Calculated properties

When Be on the Si site in Cu₂BeSiTe₄ (#121) is calculated with r2SCAN+rVV10 with HSE06 band edges (remark: further charges may be stable), the unpaired electron count at charge -1 is 1 and the unpaired electron count at charge -2 is 0.00.
When interstitial Ca in SrCa₂P₂ (strontium calcium phosphide) (#164) is calculated with DD-RSH-CAM (remark: further charges may be stable), the double donor level (+1/+2) above E_v is 2.43 eV, the double donor level (+1/+2) below E_c is 0.25 eV, the donor level (0/+1) above E_v is 2.62 eV and the donor level (0/+1) below E_c is 0.06 eV.
When N on Se's site in ZnAlPSe (R3m) is calculated with r2SCAN with HSE06 band edges, the acceptor level (-1/0) above E_v is 0.09 eV and the acceptor level (-1/0) below E_c is 2.82 eV.
We ran r2SCAN+rVV10 on the (110) face of HfSe₃ (hafnium selenide) (#63) (Se termination above Hf, from the bulk band edges) and found that its CBM depth below vacuum is 4.77 eV.
When the (001) face of KAl₂Br₇ (potassium aluminum bromide) (#14) (Br (out of KBr₃) termination above AlBr, Br, KBr₂ (out of KBr₃) and Br, from the bulk band edges) is calculated with HSE06 hybrid DFT, the ionisation energy is 8.11 eV.
When intermetallic LaNiBi(100) (#216) (half a layer of Ni termination above LaBi) is calculated with r2SCAN meta-GGA, the specific surface energy is 0.84 J m-2.
We ran r2SCAN+rVV10 with HSE06 band edges on a missing Zn atom in ZnIn₂TeSe₃ (#1) and found that its double acceptor level (-2/-1) above E_v is 0.96 eV and its double acceptor level (-2/-1) below E_c is 0.70 eV.
When an isolated Al impurity in hexagonal V₂N is calculated with r2SCAN meta-GGA (remark: it replaces V), the solution enthalpy at the solid solubility limit is 1.47 eV and the solute relaxation volume is 0.7 Å³ per solute atom.
When N vacancy in InAl7N8 (Cm) (site 4b at 0.03 0.27 0.19) is calculated with DD-RSH-CAM (remark: further charges may be stable), the acceptor level (-1/0) above E_v is 4.90 eV and the acceptor level (-1/0) below E_c is 0.38 eV.
When the (001) face of K₂SnSe₃ (potassium tin selenide) (#2) (Se termination above K) is calculated with r2SCAN+rVV10, the outward relaxation of surface Se atoms relative to the slab center is 0.02 Å.
We ran r2SCAN meta-GGA on CaFe2O4-type BaGd₂O₄(001) (O termination above O and Ba) and found that its occupied surface-state energy referenced to the valence band top is 0.27 eV, its surface LUMO depth below the bulk conduction band minimum is 0.34 eV and its tensile surface stress τ averaged over in-plane directions is -0.3 N/m.
When interstitial C adjacent to P at the C position in 4H-SiC is calculated with HSE06 hybrid DFT (remark: P_C–C_i(+3) has rearranged away from the named sites), the magnetic moment (q = +3) is 0 Bohr magnetons.
We ran HSE06 hybrid DFT on Sr₂Ag₂NiO₂Se₂(001) (#139) (half a layer of Ag termination above Se, from the bulk band edges) and found that its CBM depth below vacuum is 4.26 eV.
When N hopping between interstitial positions in cuprite Cu₂O (charge state -1) is calculated with RPA+ on r2SCAN's orbitals (remark: At the lowest form the closed shell isn't the lowest electronic state; In HSE06 the form with 2 unpaired electrons is 0.26 eV lower, and its own barrier is 1.32 eV; r2SCAN's gap at that k-point is only 0.48 eV in one structure, and the RPA is unsure at small gaps; this method missed its lab check), the migration energy for three-dimensional diffusion is 1.43 eV.
When interstitial O in β-MgMoO₄ (#12) is calculated with r2SCAN with HSE06 band edges (remark: further charges may be stable), the unpaired electron count at charge +2 is 0.00, the unpaired electron count at charge +1 is 1, the unpaired electron count at charge 0 is 0.00 and the unpaired electron count at charge -2 is 0.00.
We ran r2SCAN+rVV10 on C₂H₆ClCuSe (#14) and found that its layer exfoliation energy is 12.7 meV/Å², its energy per atom required to isolate a layer from the bulk is 21 meV/atom, its ionisation energy of the monolayer is 4.25 eV, its single-layer electron affinity is 1.33 eV and its layer thickness between outermost atomic planes is 6.48 Å.